First-principles data

## 2H-copper gallium oxide, +3% biaxial strain in the (0001) plane, other dimensions held
PET-MAD-S 1.6 (machine-learned potential) results
strain-induced change in total energy: 19.48 meV/atom
⟨σ∥⟩ (tension positive): 8.931 GPa

## tetragonal BTO, +1% uniaxial strain along [100]
MACE-MPA-0 (machine-learned potential) results
strain-induced change in total energy: 0.736 meV/atom
stress along the uniaxial loading direction (positive for tension): 1.759 GPa

## Ga3Al3As5P [P3m1]
PET-OMat-S (machine-learned potential) results
cell volume per atom: 23.2 Å^3/atom

## NiPdSi4Ti2 [Pm], +1.2% uniaxial strain along [001]
PBEsol results
lattice constant a: 4.706 Å
cell parameter along the b axis: 3.700 Å
c lattice constant: 6.385 Å
ρ: 5.579 g/cc
⟨dNN⟩: 2.405 Å
smallest first-neighbour distance of silicon: 2.371 Å